Computed values

Calculations on Ba₃Cl₈Pb (I4/mmm) with r²SCAN+rVV10 yield a calculated VBM–CBM gap of 4.81 eV.

With HSE06+D3, we obtain for ClH₃Si₅ (P3) a calculated VBM–CBM gap of 1.85 eV.